{"compound": "CdWF₆", "space_group": "C2/m, monoclinic", "method": "r2SCAN+U+rVV10", "net magnetization [μ_B/atom]": 0.25}
{"compound": "La₂Cu₃AgAs₄", "space_group": "P-4m2, tetragonal", "method": "DFT (r2SCAN)", "stiffness matrix element C11 [GPa]": 136, "stiffness matrix element C12 [GPa]": 73.2, "stiffness matrix element C13 [GPa]": 69.6, "stiffness matrix element C33 [GPa]": 141, "stiffness matrix element C44 [GPa]": 43.5, "stiffness matrix element C66 [GPa]": 18.7}
{"compound": "C₁₀H₈N₄I₄", "space_group": "P-1, triclinic", "method": "r2SCAN + SOC", "valence-band spin splitting Δv [meV]": 0.00, "spin-splitting parameter α of the valence band [eV Å]": 0.00, "conduction-electron spin splitting [meV]": 0.00, "conduction-band spin-splitting coefficient α [eV Å]": 0.00}
{"compound": "GdRu4B4", "space_group": "I41/acd", "system": "155Gd Mössbauer spectrum", "method": "DFT (r2SCAN)", "δ(Gd) relative to the SmPd₃ source [mm/s]": 0.47, "Mössbauer quadrupole coupling of gadolinium [mm/s]": -2.58, "Vzz at the Gd nucleus [×10²¹ V/m²]": -5.87, "(Vxx − Vyy)/Vzz at the Gd site": 0.29}
{"compound": "CrFeP₂", "space_group": "Pmn2₁, orthorhombic", "method": "hybrid DFT (HSE06)", "calculated Eg [eV]": 0.00}
{"compound": "YAgTe₂O₈", "space_group": "I-4, tetragonal", "method": "DFT (r2SCAN)", "electron occupation of the 5p subshell per tellurium atom": 1.3, "band center ε_5p − E_VBM of occupied Te states [eV]": -6.09, "electron occupation of the 2p subshell per oxygen atom": 5.0, "band center ε_2p − E_VBM of occupied O states [eV]": -3.63}
{"compound": "AuZn12Ga6", "space_group": "R-3", "method": "DFT (r2SCAN)", "Vzz at the Ga nucleus [×10²¹ V/m²]": 5.06, "(Vxx − Vyy)/Vzz at the Ga site": 0.49, "Ga NQCC (absolute value) [MHz]": 20.9, "highest ν_NQR(Ga) [MHz]": 10.9}
{"compound": "TlSnAsSe₃", "space_group": "P2₁/m, monoclinic", "method": "r2SCAN+rVV10", "E_above_hull [meV atom⁻¹]": 60, "cohesion energy [eV/atom]": 3.15, "D_calc [g/cc]": 6.69, "formation energy per atom including spin-orbit coupling [eV/atom]": -0.289}
{"compound": "La4Ni2Au5", "space_group": "P2/m", "method": "DFT (r2SCAN)", "real part ε1 of the complex permittivity for 633 nm light": -2.0, "imaginary permittivity ε″ at 633 nm": 14}
{"compound": "Ga₂GeSe₄", "space_group": "Cccm, orthorhombic", "method": "r2SCAN shifted to the HSE06 gap", "refractive index n along [100] at λ = 589 nm": 3.60, "real part of the refractive index for E ∥ b at 589 nm": 3.93, "refractive index nc at 589 nm": 4.05}
{"compound": "KTl₂TmCl₆", "space_group": "R-3, rhombohedral", "method": "r2SCAN+rVV10", "hole effective mass in the ab plane [mₑ]": 3.2, "hole effective mass along the c axis [mₑ]": 6.1}
{"compound": "PtBi₄", "space_group": "C2/c, monoclinic", "method": "r2SCAN+rVV10", "interband imaginary permittivity ε″ at 0.5 eV": 57, "interband imaginary permittivity ε″ at 0.75 eV": 44, "interband imaginary permittivity ε″ at 1 eV": 40, "interband imaginary permittivity ε″ at 1.25 eV": 40, "interband imaginary permittivity ε″ at 1.5 eV": 34, "interband imaginary permittivity ε″ at 2 eV": 25}
{"compound": "Ba₁₀N₅Cl₄F", "space_group": "R-3m, rhombohedral", "method": "r2SCAN+rVV10", "electron occupation of the 5p subshell per barium atom": 5.9, "band center ε_5p − E_VBM of occupied Ba states [eV]": -12.57, "electron occupation of the 2p subshell per nitrogen atom": 4.8, "band center ε_2p − E_VBM of occupied N states [eV]": -0.47, "electron occupation of the 3p subshell per chlorine atom": 5.7, "band center ε_3p − E_VBM of occupied Cl states [eV]": -4.71}
{"compound": "ZrSe₂", "space_group": "I4/m, tetragonal", "method": "r2SCAN+rVV10", "minimum zirconium–selenium bond distance d_min [Å]": 2.64}
{"compound": "LiCr₂VO₆", "space_group": "R3, rhombohedral", "method": "r2SCAN+U", "formation enthalpy [eV/atom]": -2.35}
{"compound": "Mg₂Ni₃Si₂", "space_group": "Pmma, orthorhombic", "method": "DFT (r2SCAN)", "remark": "metallic, and in good metals electrons carry most of the heat", "ratio of bulk modulus to shear modulus": 1.55, "longitudinal speed of sound [km s⁻¹]": 6.02, "shear-wave speed cs [km s⁻¹]": 3.54, "mean sound velocity vm [km s⁻¹]": 3.93, "TD [K]": 484, "κph,min [W/m-K]": 1.2}
{"compound": "ScPdAg₂", "space_group": "Pmmn, orthorhombic", "method": "DFT (r2SCAN)", "L* value": 73, "a* value": 1, "CIE b*": -2, "C* (CIELAB color)": 3}
{"compound": "TlSc₂F₇", "space_group": "Cmmm, orthorhombic", "method": "hybrid DFT (HSE06)", "calculated direct gap Eg^dir [eV]": 6.46, "calculated E_gap with SO coupling [eV]": 6.19, "calculated Eg^dir (with SOC) [eV]": 6.46}
{"compound": "TiW", "space_group": "Amm2, orthorhombic", "method": "DFT (r2SCAN)", "real part ε1 of the complex permittivity for 633 nm light": -2.9, "imaginary permittivity ε″ at 633 nm": 18}
{"compound": "Lu₂MgSe₄", "space_group": "Fd-3m, cubic", "method": "hybrid DFT (HSE06)", "calculated Eg [eV]": 2.27}
{"compound": "Fr₂LuAgF₆", "space_group": "Fm-3m, cubic", "method": "hybrid DFT (HSE06)", "calculated Eg [eV]": 5.13}
{"compound": "Li4Ni3SnO8", "space_group": "C2/m", "method": "r2SCAN+U shifted to the HSE06 gap", "calculated excess of the optical onset over the energy gap [eV]": 0.29, "threshold energy for direct absorption of 10 per micrometer [eV]": 2.39, "direct contribution to the absorption coefficient at 589 nm [per μm]": 2.1, "theoretical maximum power conversion efficiency of a 0.5 μm thick solar cell from direct absorption [%]": 18.5}
{"compound": "Cs4InBr5", "space_group": "I4", "method": "r2SCAN+rVV10", "E_above_hull [meV atom⁻¹]": 56, "cohesion energy [eV/atom]": 3.06, "D_calc [g/cc]": 3.94}
{"compound": "MnHf₄(PO₄)₆", "space_group": "R-3, rhombohedral", "method": "r2SCAN+U shifted to the HSE06 gap", "threshold energy for direct absorption of 1 per micrometer [eV]": 6.86, "calculated excess of the optical onset over the energy gap [eV]": 0.81, "threshold energy for direct absorption of 10 per micrometer [eV]": 7.25, "direct contribution to the absorption coefficient at 589 nm [per μm]": 0.00, "theoretical maximum power conversion efficiency of a 0.5 μm thick solar cell from direct absorption [%]": 0.0}